According to HSE06, TlBiO$_3$ in R3c, #161 has a calculated energy band gap of 2.7 eV.